DFT-r2SCAN gives ordered Mg0.5Zn0.5Se in Pmn21 an energy relative to the Pmc21 order of 0.073 meV/atom.
DFT-r2SCAN predicts that ordered Mg0.5Cd0.5S in P3m1 has an energy relative to the Pmc21 order of 4.975 meV/atom.